First-principles data

NaCdIrH6 in F-43m by r²SCAN -> density 6.606 g/cm³, mean distance to the nearest neighbour 1.837 Å, lattice constant a 6.949 Å, mean distance from the Cd site to its 12 nearest neighbours 2.458 Å
Sc3AsSe3Te3 in R3m by r2SCAN+D3(BJ) -> density 5.217 g/cm³, mean distance to the nearest neighbour 2.748 Å, lattice constant a 3.958 Å, lattice constant c 58.39 Å, mean distance from the Sc site to its 6 nearest neighbours 2.797 Å
SnAu2InSb2 in P-4m2 by r²SCAN -> density 9.372 g/cm³, mean distance to the nearest neighbour 2.921 Å, lattice constant a 4.770 Å, lattice constant c 6.783 Å, mean distance from the Sn site to its 4 nearest neighbours 2.943 Å
ScInSe2 in Amm2 by GGA-PBEsol -> density 6.018 g/cm³, mean distance to the nearest neighbour 2.729 Å, lattice constant a 4.112 Å, lattice constant b 3.837 Å, lattice constant c 11.11 Å, mean distance from the Sc site to its 9 nearest neighbours 2.974 Å
Ta2NbRu in Fm-3m by r²SCAN -> density 13.93 g/cm³, mean distance to the nearest neighbour 2.781 Å, lattice constant a 6.423 Å, mean distance from the Ru site to its 8 nearest neighbours 2.781 Å
CdZn3SeTeS2 in Amm2 by HSE -> density 4.960 g/cm³, mean distance to the nearest neighbour 2.443 Å, lattice constant a 4.079 Å, lattice constant b 8.214 Å, lattice constant c 11.57 Å, mean distance from Te to its 4 nearest neighbours 2.628 Å
Sr4SnAs in Cmcm by r²SCAN -> density 4.203 g/cm³, mean distance to the nearest neighbour 3.294 Å, lattice constant a 6.970 Å, lattice constant b 17.56 Å, lattice constant c 7.027 Å, mean distance from the Sn site to its 9 nearest neighbours 3.484 Å
NaAgHgGeSSe3 in P1 by r²SCAN -> density 5.268 g/cm³, mean distance to the nearest neighbour 2.430 Å, lattice constant a 5.778 Å, lattice constant b 5.819 Å, lattice constant c 7.411 Å, mean distance from Ag to its 4 nearest neighbours 2.642 Å
PbAs2Te4 in R-3m by r2SCAN+rVV10 -> density 6.926 g/cm³, mean distance to the nearest neighbour 2.940 Å, lattice constant a 4.183 Å, lattice constant c 41.18 Å, mean distance from the Pb site to its 6 nearest neighbours 3.187 Å
Ag4Au4Se3S in Cm by HSE -> density 7.744 g/cm³, mean distance to the nearest neighbour 2.461 Å, lattice constant a 9.339 Å, lattice constant b 12.02 Å, lattice constant c 6.505 Å, β of the conventional cell 119.1 °
Mg3Cu2In in P4/mmm by r²SCAN -> density 4.931 g/cm³, mean distance to the nearest neighbour 2.771 Å, lattice constant a 3.122 Å, lattice constant c 10.87 Å, mean distance from the Cu site to its 14 nearest neighbours 2.935 Å
LiInSSe in I212121 by GGA-PBEsol -> density 4.027 g/cm³, mean distance to the nearest neighbour 2.462 Å, lattice constant a 5.720 Å, lattice constant b 5.881 Å, lattice constant c 11.41 Å, mean distance from the Li site to its 4 nearest neighbours 2.474 Å
ScCu4In in F-43m by r²SCAN -> density 7.968 g/cm³, mean distance to the nearest neighbour 2.621 Å, lattice constant a 7.014 Å, mean distance from the Sc site to its 16 nearest neighbours 2.940 Å
W2IrCu in Cmmm by r²SCAN -> density 17.99 g/cm³, mean distance to the nearest neighbour 2.673 Å, lattice constant a 5.346 Å, lattice constant b 7.956 Å, lattice constant c 2.707 Å, mean distance from the Cu site to its 12 nearest neighbours 2.731 Å
WMoTaC3 in P-6 by r²SCAN -> density 12.81 g/cm³, mean distance to the nearest neighbour 2.209 Å, lattice constant a 5.115 Å, lattice constant c 2.841 Å, mean distance from the Ta site to its 6 nearest neighbours 2.245 Å
LiLaScCd in F-43m by r²SCAN -> density 4.837 g/cm³, mean distance to the nearest neighbour 3.233 Å, lattice constant a 7.467 Å, mean distance from the Li site to its 8 nearest neighbours 3.233 Å
AlInS2 in R-3m by r²SCAN -> density 4.182 g/cm³, mean distance to the nearest neighbour 2.621 Å, lattice constant a 3.547 Å, lattice constant c 22.51 Å, mean distance from the Al site to its 6 nearest neighbours 2.433 Å
ZrTaSi2 in P21/m by r²SCAN -> density 8.378 g/cm³, mean distance to the nearest neighbour 2.544 Å, lattice constant a 5.150 Å, lattice constant b 3.778 Å, lattice constant c 6.693 Å, β of the conventional cell 91.47 °
ScPdAg4 in F-43m by r²SCAN -> density 8.939 g/cm³, mean distance to the nearest neighbour 2.825 Å, lattice constant a 7.566 Å, mean distance from the Sc site to its 16 nearest neighbours 3.172 Å
C2GeSi2 in R-3m by r²SCAN -> density 3.691 g/cm³, mean distance to the nearest neighbour 1.916 Å, lattice constant a 3.355 Å, lattice constant c 42.32 Å, mean distance from the C site to its 4 nearest neighbours 1.950 Å
ZrVCoSi2 in I-4m2 by r²SCAN -> density 5.797 g/cm³, mean distance to the nearest neighbour 2.460 Å, mean distance from V to its 8 nearest neighbours 2.519 Å
Pb2HgSSe2 in P3m1 by r²SCAN -> density 6.463 g/cm³, mean distance to the nearest neighbour 2.755 Å, lattice constant a 4.329 Å, lattice constant c 12.74 Å, mean distance from the Pb site to its 4 nearest neighbours 2.944 Å
Sc4Ti4SiGe3 in I4mm by r²SCAN -> density 4.641 g/cm³, mean distance to the nearest neighbour 2.743 Å, lattice constant a 5.511 Å, lattice constant c 14.55 Å, mean distance from Si to its 9 nearest neighbours 2.771 Å, mean distance from Ge to its 9 nearest neighbours 2.786 Å
BaY in P6_3/mmc by r²SCAN -> density 4.385 g/cm³, mean distance to the nearest neighbour 3.863 Å, lattice constant a 3.863 Å, lattice constant c 13.26 Å, mean distance from the Y site to its 12 nearest neighbours 3.929 Å
Cu2AgZn in P4/mmm by r²SCAN -> density 9.282 g/cm³, mean distance to the nearest neighbour 2.567 Å, lattice constant a 2.821 Å, lattice constant c 6.753 Å, mean distance from the Cu site to its 13 nearest neighbours 2.714 Å
CaCdSn2O6 in Imm2 by r²SCAN -> density 6.510 g/cm³, mean distance to the nearest neighbour 2.093 Å, lattice constant a 5.661 Å, lattice constant b 7.900 Å, lattice constant c 5.543 Å, mean distance from the Cd site to its 5 nearest neighbours 2.333 Å
InAl5As4P2 in P3m1 by r²SCAN -> density 3.688 g/cm³, mean distance to the nearest neighbour 2.434 Å, lattice constant a 4.008 Å, lattice constant c 19.79 Å, mean distance from the P site to its 4 nearest neighbours 2.444 Å
Pd3Cu2Ge in Cmmm by GGA-PBEsol -> density 10.69 g/cm³, mean distance to the nearest neighbour 2.584 Å, lattice constant a 3.997 Å, lattice constant b 11.71 Å, lattice constant c 3.445 Å, mean distance from the Pd site to its 12 nearest neighbours 2.679 Å
In3IrAu2 in P4/mmm by r²SCAN -> density 13.64 g/cm³, mean distance to the nearest neighbour 2.905 Å, lattice constant a 3.123 Å, lattice constant c 11.62 Å, mean distance from the In site to its 14 nearest neighbours 3.124 Å
osmium disilicide in Fm-3m by r²SCAN -> density 8.935 g/cm³, mean distance to the nearest neighbour 2.459 Å, lattice constant a 5.679 Å, mean distance from the Os site to its 8 nearest neighbours 2.459 Å [lab value: OsSi2 (orthorhombic, Cmce): density 9.66 g/cm³]
NaGaGeSe3S in P1 by r²SCAN -> density 3.821 g/cm³, mean distance to the nearest neighbour 2.369 Å, lattice constant a 6.302 Å, lattice constant b 6.343 Å, lattice constant c 6.447 Å, mean distance from S to its 2 nearest neighbours 2.257 Å
MgZnO2 in P4/mmm, 1 + 1 superlattice by r²SCAN -> density 5.300 g/cm³, mean distance to the nearest neighbour 2.117 Å, lattice constant a 3.001 Å, lattice constant c 4.234 Å, mean distance from Mg to its 6 nearest neighbours 2.120 Å, mean distance from Zn to its 6 nearest neighbours 2.120 Å